When HfCrGe in P-62m is calculated with DFT-r2SCAN, the shear modulus is 94 GPa and the modulus of elasticity is 229 GPa.
When triclinic NbZrY5O12 in P1 is calculated with DFT-r2SCAN, the shear modulus is 75 GPa and the modulus of elasticity is 195 GPa.
When Ta5Au in Cmmm is calculated with DFT-PBEsol, the shear modulus is 66 GPa and the modulus of elasticity is 180 GPa.
We ran r²SCAN+rVV10 on NaZnAs in P4/nmm and found that its shear modulus is 27 GPa and its modulus of elasticity is 67 GPa.
When tetragonal RuTa8 in I4/mmm is calculated with r²SCAN+rVV10, the shear modulus is 66 GPa and the modulus of elasticity is 181 GPa.
We ran r²SCAN+rVV10 on MoGa15Ge4Sb8Te4 in P1 and found that its shear modulus is 25 GPa and its modulus of elasticity is 64 GPa.
When hexagonal PdTe is calculated with DFT-PBEsol, the shear modulus is 24 GPa and the modulus of elasticity is 67 GPa.
We ran DFT-r2SCAN on cubic AgPt7 in Fm-3m and found that its shear modulus is 69 GPa and its modulus of elasticity is 189 GPa.
When rhombohedral Hf3MgN4 in R-3m is calculated with DFT-r2SCAN, the shear modulus is 157 GPa and the modulus of elasticity is 385 GPa.
We ran r²SCAN+rVV10 on rhombohedral Sn2CuSb3 in R3m and found that its shear modulus is 15 GPa and its modulus of elasticity is 43 GPa.
When MoTe6O6F30 in P-1 is calculated with r²SCAN+rVV10, the shear modulus is 13 GPa and the modulus of elasticity is 31 GPa.
When monoclinic V2Zr2C3 in Pm is calculated with DFT-r2SCAN, the shear modulus is 119 GPa and the modulus of elasticity is 299 GPa.